Simulation summary

Compound & Space group & System & Functional & Remark & Result \\
\hline
Au2Cs4HCl & P2/m & - & PET-OMat-S (machine-learned potential) & - & Hill-averaged shear modulus GH 4.88 GPa; Hill-averaged Young's modulus 12.43 GPa; Poisson's ratio νH in the Hill approximation 0.274; vL (polycrystal) 1.887 km s⁻¹; transverse sound velocity vt of the polycrystalline aggregate 1.053 km s⁻¹; Debye characteristic temperature from elastic data 97.86 K \\
IrSnF6 & R-3 & in the unit cell of PbIrF6 & DFT (PBEsol) & - & net magnetic moment μ 0.12 μB per atom \\
Ta2AgPdAl2 & C2/m & - & DFT (PBEsol) & - & enthalpy of formation -0.24 eV/atom \\
TiTaN & P4/mmm & - & DFT (LDA) & - & volume per atom 12.1 Å3/atom \\
tin & C2/m & - & DFT (PBEsol) & - & density of states N(E) averaged over approximately EF ± 0.2 eV 0.071 states/eV per atom \\
Ni2Sn & Fd-3m & - & DFT (PBEsol) & - & Hill-averaged shear modulus GH 38.01 GPa; Hill-averaged Young's modulus 105.4 GPa; single-crystal elastic constant C11 174.0 GPa; single-crystal elastic constant C12 144.5 GPa; single-crystal elastic constant C44 70.17 GPa; Poisson's ratio νH in the Hill approximation 0.386 \\
ordered Cd0.4Zn0.6S0.4Se0.6 & R3m & +1% isotropic strain within the (11-20) plane & PET-OMAD-S (machine-learned potential) & - & volume per atom 23.5 Å3/atom \\
Ir3Cu & Cmmm & -2.4% axial strain in the [100] direction & hybrid DFT (HSE06) & - & calculated VBM–CBM gap 0.00 eV \\
Al2GaBN4 & R3m & - & DFT (PBEsol) & - & transverse sound velocity vt of the polycrystalline aggregate 4.740 km s⁻¹; Debye characteristic temperature from elastic data 743.5 K \\
VGa3O7 & R3m & - & DFT (r2SCAN) & - & reciprocal of the direction-averaged inverse hole effective mass 2.025 m_e \\
Cu4Si & Im-3m & - & hybrid DFT (HSE06) & - & enthalpy of formation 0.18 eV/atom \\
CaB2GeO6 & R-3 & - & B3LYP & - & calculated VBM–CBM gap 6.71 eV \\
CdRb2F2I2 & I4/mmm & -0.5% isotropic strain within the (001) plane & SOGGA & - & lowest zone-center optical phonon frequency (negative if imaginary) 36.15 cm^-1; mean electronic dielectric constant ε∞ 3.456; isotropically averaged refractive index n(λ → ∞) 1.859; birefringence Δn (ne − no) 0.150 \\
NaLi2SbBr6 & R-3 & on the lattice of NaLi2AsBr6 & DFT (PBEsol) & - & lowest zone-center optical phonon frequency (negative if imaginary) 56.63 cm^-1; mean electronic dielectric constant ε∞ 4.138; isotropically averaged refractive index n(λ → ∞) 2.034; birefringence Δn (ne − no) -0.235 \\
hafnium monosilicide & P63/mmc & - & r2SCAN-L & - & density of states N(E) averaged over approximately EF ± 0.2 eV 0.167 states/eV per atom \\
BiSnTe3 & R-3 & - & HSE06+D3(BJ) & - & enthalpy of formation -0.19 eV/atom \\
MgHfIrAl & F-43m & - & DFT (PBEsol) & - & K0 157 GPa \\
HgCu2SiS2Se2 & Fmm2 & - & DFT (PBEsol) & - & reciprocal of the direction-averaged inverse hole effective mass 0.410 m_e; Hill-averaged shear modulus GH 26.94 GPa; Hill-averaged Young's modulus 72.23 GPa; Poisson's ratio νH in the Hill approximation 0.341; vL (polycrystal) 4.349 km s⁻¹ \\
SrZn2F6 & C2/m & -2.4% biaxial strain in the (001) plane & hybrid DFT (HSE06) & - & calculated direct band gap 7.338 eV \\
full-Heusler AlFe2Nb & Fm-3m & -1% isotropic strain within the (110) plane & DFT (LDA) & - & strain energy 3.864 meV atom⁻¹; ⟨σ∥⟩ (tension positive) -4.978 GPa \\
RhMn3 & Pm-3m & - & PBEsol+DMFT & - & largest paramagnetic-state d-shell local moment at long times 1.089 Bohr magnetons; largest unscreened (instantaneous) d-shell local moment 2.344 Bohr magnetons; QP mass enhancement 2.424 \\
Zn2Au2Pd & R-3m & -1.5% biaxial strain in (0001), no Poisson relaxation & DFT (r2SCAN) & - & lowest zone-center optical phonon frequency (negative if imaginary) 100.8 cm^-1 \\
Ga2AgLiTe4 & I-4 & - & DFT (r2SCAN) & - & enthalpy of formation -0.54 eV/atom \\
In2Co3B2 & Cmmm & - & DFT (r2SCAN) & - & density of states N(E) averaged over approximately EF ± 0.2 eV 0.303 states/eV per atom; electron spin polarization in an energy window around EF -15.50 %; largest local spin magnetic moment μ_spin 1.205 Bohr magnetons \\
Ta2SiC & P63/mmc & - & hybrid DFT (HSE06) & - & single-crystal elastic constant C33 391.1 GPa; single-crystal elastic constant C44 224.0 GPa; Poisson's ratio νH in the Hill approximation 0.281; vL (polycrystal) 5.770 km s⁻¹; transverse sound velocity vt of the polycrystalline aggregate 3.184 km s⁻¹; Debye characteristic temperature from elastic data 442.2 K \\
AuRbKBr3Cl & Pm & - & SOGGA11 & - & density of states N(E) averaged over approximately EF ± 0.2 eV 0.652 states/eV per atom \\
Ti6ZnSb2 & P-62m & - & DFT (PBEsol) & - & calculated VBM–CBM gap 0.00 eV \\
ZnNiTi4 & P4/mmm & - & LAK & - & density of states N(E) averaged over approximately EF ± 0.2 eV 0.687 states/eV per atom \\
PtCoBaP2 & I-4m2 & - & DFT (r2SCAN) & - & lowest zone-center optical phonon frequency (negative if imaginary) 77.51 cm^-1 \\
Nb4CN3 & P-3m1 & - & PET-OMat-S (machine-learned potential) & - & single-crystal elastic constant C44 145.6 GPa; Poisson's ratio νH in the Hill approximation 0.282; vL (polycrystal) 8.070 km s⁻¹; transverse sound velocity vt of the polycrystalline aggregate 4.447 km s⁻¹; Debye characteristic temperature from elastic data 663.0 K \\
Al4AgNi & P4/mmm & - & hybrid DFT (HSE06) & - & lowest zone-center optical phonon frequency (negative if imaginary) 131.4 cm^-1 \\
MgNiO2 & I41/amd & -1% biaxial strain in the (001) plane & DFT (LDA) & not the ground state & density of states N(E) averaged over approximately EF ± 0.2 eV 0.438 states/eV per atom; electron spin polarization in an energy window around EF 7.63 %; largest local spin magnetic moment μ_spin 0.772 Bohr magnetons \\